Mg2HfPd3 (P4/mmm)
functional: r2SCAN
rigidity modulus: 37.1 GPa
Young's modulus (Y): 99.9 GPa
transverse contraction ratio: 0.35
crystal density: 8.98 g/cm³
bulk modulus B: 109 GPa
elastic anisotropy index Aᵁ: 1.2

monoclinic AuPd₂F₆ (#12)
functional: r2SCAN+rVV10
rigidity modulus: 10.5 GPa
Young's modulus (Y): 28.4 GPa
transverse contraction ratio: 0.35
crystal density: 6.32 g/cm³
bulk modulus B: 29.5 GPa
elastic anisotropy index Aᵁ: 4.3

TaAl5 (P6322)
functional: r2SCAN
rigidity modulus: 73.0 GPa
Young's modulus (Y): 183 GPa
transverse contraction ratio: 0.25
crystal density: 5.48 g/cm³
bulk modulus B: 122 GPa
elastic anisotropy index Aᵁ: 0.10

monoclinic Sn₂Ru₂La₂N (#12)
functional: r2SCAN
rigidity modulus: 41.0 GPa
Young's modulus (Y): 107 GPa
transverse contraction ratio: 0.30
crystal density: 7.96 g/cm³
bulk modulus B: 90.4 GPa
elastic anisotropy index Aᵁ: 0.77

tetragonal InLa₅S₈ (#82)
functional: r2SCAN
rigidity modulus: 29.3 GPa
Young's modulus (Y): 76.6 GPa
transverse contraction ratio: 0.31
crystal density: 5.16 g/cm³
bulk modulus B: 66.1 GPa
elastic anisotropy index Aᵁ: 0.82

triclinic Cu₁₃Ge₂ (#2)
functional: r2SCAN
rigidity modulus: 45.6 GPa
Young's modulus (Y): 124 GPa
transverse contraction ratio: 0.36
crystal density: 8.99 g/cm³
bulk modulus B: 150 GPa
elastic anisotropy index Aᵁ: 2.0

Ta3Nb4 (I4/mmm)
functional: r2SCAN
rigidity modulus: 44.6 GPa
Young's modulus (Y): 124 GPa
transverse contraction ratio: 0.39
crystal density: 12 g/cm³
bulk modulus B: 187 GPa
elastic anisotropy index Aᵁ: 0.21

monoclinic NaVS₂O₈ (#12)
functional: r2SCAN+U
rigidity modulus: 30.8 GPa
Young's modulus (Y): 74.7 GPa
transverse contraction ratio: 0.21
crystal density: 2.99 g/cm³
bulk modulus B: 33.0 GPa
elastic anisotropy index Aᵁ: 1.8

tetragonal Nb₂TiB₂ (#127)
functional: r2SCAN
rigidity modulus: 159 GPa
Young's modulus (Y): 387 GPa
transverse contraction ratio: 0.22
crystal density: 6.90 g/cm³
bulk modulus B: 228 GPa
elastic anisotropy index Aᵁ: 0.07

hexagonal Cs₃TeSe (#174)
functional: r2SCAN+rVV10
rigidity modulus: 6.2 GPa
Young's modulus (Y): 16.2 GPa
transverse contraction ratio: 0.31
crystal density: 4.29 g/cm³
bulk modulus B: 14.4 GPa
elastic anisotropy index Aᵁ: 0.41

rhombohedral Pd₂Ir₇La₃ (#166)
functional: r2SCAN
rigidity modulus: 57.4 GPa
Young's modulus (Y): 157 GPa
transverse contraction ratio: 0.36
crystal density: 14.8 g/cm³
bulk modulus B: 192 GPa
elastic anisotropy index Aᵁ: 0.77

tetragonal IrRhYSi₂ (#119)
functional: r2SCAN
rigidity modulus: 106 GPa
Young's modulus (Y): 265 GPa
transverse contraction ratio: 0.25
crystal density: 8.96 g/cm³
bulk modulus B: 176 GPa
elastic anisotropy index Aᵁ: 0.18

orthorhombic GaScTe₃ (#62)
functional: r2SCAN+rVV10
rigidity modulus: 15.9 GPa
Young's modulus (Y): 39.9 GPa
transverse contraction ratio: 0.25
crystal density: 5.24 g/cm³
bulk modulus B: 26.2 GPa
elastic anisotropy index Aᵁ: 0.71

tetragonal SnGaPd₆ (#123)
functional: r2SCAN
rigidity modulus: 45.3 GPa
Young's modulus (Y): 125 GPa
transverse contraction ratio: 0.38
crystal density: 11.2 g/cm³
bulk modulus B: 171 GPa
elastic anisotropy index Aᵁ: 1.7

orthorhombic Ti₄GeSi₇ (#24)
functional: r2SCAN
rigidity modulus: 118 GPa
Young's modulus (Y): 279 GPa
transverse contraction ratio: 0.18
crystal density: 4.49 g/cm³
bulk modulus B: 143 GPa
elastic anisotropy index Aᵁ: 0.38

orthorhombic Al₂Sr₃As₄ (#58)
functional: r2SCAN+rVV10
rigidity modulus: 30.6 GPa
Young's modulus (Y): 75.6 GPa
transverse contraction ratio: 0.24
crystal density: 4.23 g/cm³
bulk modulus B: 44.3 GPa
elastic anisotropy index Aᵁ: 1.1
observed: Al2Sr3As4 (monoclinic, C2/c): density = 4.259 g/cm³ (200 K, from X-ray cell)

orthorhombic Al₅Ni₆Ti (#71)
functional: r2SCAN
rigidity modulus: 80.0 GPa
Young's modulus (Y): 208 GPa
transverse contraction ratio: 0.30
crystal density: 6.16 g/cm³
bulk modulus B: 176 GPa
elastic anisotropy index Aᵁ: 1.4

monoclinic RuPtYBa₃O₉ (#12)
functional: r2SCAN
rigidity modulus: 40.7 GPa
Young's modulus (Y): 110 GPa
transverse contraction ratio: 0.35
crystal density: 7.04 g/cm³
bulk modulus B: 119 GPa
elastic anisotropy index Aᵁ: 1.3

trigonal Zn₂Au₂LaCa (#164)
functional: r2SCAN
rigidity modulus: 16.2 GPa
Young's modulus (Y): 44.8 GPa
transverse contraction ratio: 0.38
crystal density: 8.60 g/cm³
bulk modulus B: 54.8 GPa
elastic anisotropy index Aᵁ: 1.3

rhombohedral Ni₇Fe₂Y₃ (#166)
functional: r2SCAN
rigidity modulus: 61.7 GPa
Young's modulus (Y): 160 GPa
transverse contraction ratio: 0.30
crystal density: 7.51 g/cm³
bulk modulus B: 132 GPa
elastic anisotropy index Aᵁ: 0.17

monoclinic MoO₅P (#9)
functional: r2SCAN+U
rigidity modulus: 45.5 GPa
Young's modulus (Y): 111 GPa
transverse contraction ratio: 0.22
crystal density: 3.96 g/cm³
bulk modulus B: 51.0 GPa
elastic anisotropy index Aᵁ: 2.1
observed: MoO5P (P4/n): density = 4.19 g/cm³ (single crystal, X-ray density, X-ray diffraction)

tetragonal Au₂TbSi₂ (#139)
functional: r2SCAN
rigidity modulus: 50.4 GPa
Young's modulus (Y): 134 GPa
transverse contraction ratio: 0.33
crystal density: 11 g/cm³
bulk modulus B: 127 GPa
elastic anisotropy index Aᵁ: 0.58

Y3Ru2Zn (P4/mmm)
functional: r2SCAN
rigidity modulus: 41.3 GPa
Young's modulus (Y): 108 GPa
transverse contraction ratio: 0.30
crystal density: 7.16 g/cm³
bulk modulus B: 89.9 GPa
elastic anisotropy index Aᵁ: 0.16

hexagonal AlZnZr₄N₂ (#187)
functional: r2SCAN
rigidity modulus: 93.4 GPa
Young's modulus (Y): 231 GPa
transverse contraction ratio: 0.23
crystal density: 6.17 g/cm³
bulk modulus B: 144 GPa
elastic anisotropy index Aᵁ: 0.08

orthorhombic AlAgCa (#74)
functional: r2SCAN
rigidity modulus: 38.6 GPa
Young's modulus (Y): 96.2 GPa
transverse contraction ratio: 0.25
crystal density: 4.58 g/cm³
bulk modulus B: 63.5 GPa
elastic anisotropy index Aᵁ: 0.16

monoclinic Mg(ClO₃)₂·2H₂O (#14)
functional: r2SCAN+rVV10
rigidity modulus: 15.1 GPa
Young's modulus (Y): 37.9 GPa
transverse contraction ratio: 0.25
crystal density: 2.35 g/cm³
bulk modulus B: 24.1 GPa
elastic anisotropy index Aᵁ: 1.0

Sc3Ag4Si4 (Immm)
functional: r2SCAN
rigidity modulus: 38.0 GPa
Young's modulus (Y): 99.9 GPa
transverse contraction ratio: 0.31
crystal density: 5.68 g/cm³
bulk modulus B: 74.3 GPa
elastic anisotropy index Aᵁ: 2.2

trigonal TlKF₄ (#144)
functional: r2SCAN
rigidity modulus: 21.5 GPa
Young's modulus (Y): 57.2 GPa
transverse contraction ratio: 0.33
crystal density: 5.54 g/cm³
bulk modulus B: 55.2 GPa
elastic anisotropy index Aᵁ: 0.20
observed: density = 5.65 g/cm³ (measured density)

cubic GaRhCoTa (#216)
functional: r2SCAN
rigidity modulus: 80.7 GPa
Young's modulus (Y): 216 GPa
transverse contraction ratio: 0.34
crystal density: 12.1 g/cm³
bulk modulus B: 220 GPa
elastic anisotropy index Aᵁ: 1.6

monoclinic BeZnS₂ (#8)
functional: r2SCAN
rigidity modulus: 47.5 GPa
Young's modulus (Y): 120 GPa
transverse contraction ratio: 0.27
crystal density: 3.39 g/cm³
bulk modulus B: 86.2 GPa
elastic anisotropy index Aᵁ: 0.17

tetragonal NbSrP (#129)
functional: r2SCAN+rVV10
rigidity modulus: 22.8 GPa
Young's modulus (Y): 58.9 GPa
transverse contraction ratio: 0.29
crystal density: 4.50 g/cm³
bulk modulus B: 39.2 GPa
elastic anisotropy index Aᵁ: 4.0

orthorhombic Sn₂Pt₃Sb (#63)
functional: r2SCAN
rigidity modulus: 45.4 GPa
Young's modulus (Y): 123 GPa
transverse contraction ratio: 0.36
crystal density: 12.8 g/cm³
bulk modulus B: 143 GPa
elastic anisotropy index Aᵁ: 0.88